First-principles data

1. interstitial hydrogen close to the interface between Al2SiO5 and GaN(0001), in GaN, 3.9 Å from the Ga-face GaN(0001)/Al2SiO5 interface (no. 1), bonded to 1 N for q = +1 and 3 Ga for q = -1: HSE06 (remark: one site in one model; a metastable level; the H stays a proton, with its electrons on the stack's own atoms; its depth differs with its charge; this method missed its lab check; includes rebonding) vertical charge transition level above the GaN VBM (charge -1 → 0) 1.05 eV, energy gained by relaxing the defect in charge state 0 from the geometry of charge state -1 1.11 eV, ΔQ (0/-1) 6.0 amu^½ Å
2. an O vacancy near the interface of SiO2 on GaN(1-100), 0.7 Å into the amorphous SiO2 from interface 1, at a site bonded to 1 Ga + 1 Si: HSE06 (remark: one site in one model; this method missed its lab check; includes rebonding) vertical charge transition level above the GaN VBM (charge +1 → +2) 1.05 eV, ΔQ (+2/+1) 12.8 amu^½ Å